formula  symmetry  system  theory  remark  result  measured
Co10Ag3Pd  Pm  -  MACE-MPA-0 (machine-learned potential)  -  formation energy from the elements 0.23 eV per atom  -
2H-SiC  -  (10-10) facet, 10.7 Å film, hydrogen-capped  DFT (PBEsol)  -  electron affinity 2.36 eV  -
Sr2FeO4  -  thin film exposing the (001) face, about 12 Å thick (on the ordered crystal's own axes)  DFT (PBE)  -  magnetic moment per atom 0.48 μB/atom  -
Rb2SbBr6  Fm-3m  point defect C_i^0, 36-atom cell, from the pure elements  RPBE  doubtful: it includes the strain energy of another functional's geometry  E_f 3.69 eV  -
TiSiO4  C2  Zr substituting for Ti, 1 in 6  DFT (PBEsol)  -  theoretical largest spacing between adjacent energy levels near the Fermi level 3.816 eV; theoretical energy gap between occupied and unoccupied states 3.816 eV  -
AgAlSe2  I212121  Hg substituting for Ag, under -1.5% of biaxial strain in the (100) plane, 1 in 8  PBE+D3(BJ)  doubtful: it includes the strain energy of another functional's geometry  substitution energy 0.98 eV  -
Zr4TaNbW2C8  P-1  -  DFT (LDA)  -  density of states within about 0.4 eV of the Fermi energy 0.321 states/eV per atom  -
B4N3P  Cm  point defect O_N (site 2 of 3), 1 in 15  GFN1-xTB (tight binding)  -  density of states within about 0.4 eV of the Fermi energy 0.179 states/eV per atom  -
cubic CaF2  -  -  DFT (r2SCAN)  -  a 5.439 Å; density ρ 3.223 g/cm3; average nearest-neighbor distance 2.355 Å; shortest interatomic distance 2.355 Å  a = 5.46 Å (cubic), density 3.181 g/cm³ (fluorite, 293 K, X-ray density)
SiSn  Pmma  (100) surface, 4.1 Å film, hydrogen-capped  hybrid DFT (HSE06)  -  IP 5.34 eV  -
WGeSi  I4mm  point defect Bi_Si, 1 in 9  DFT (PBEsol)  -  density of states within about 0.4 eV of the Fermi energy 0.227 states/eV per atom  -
Ag3In  -  thin film exposing the (10-10) face, about 8 Å thick, with Sn for the outermost In  WC  doubtful  density of states within about 0.2 eV of the Fermi energy 0.338 states/eV per atom  -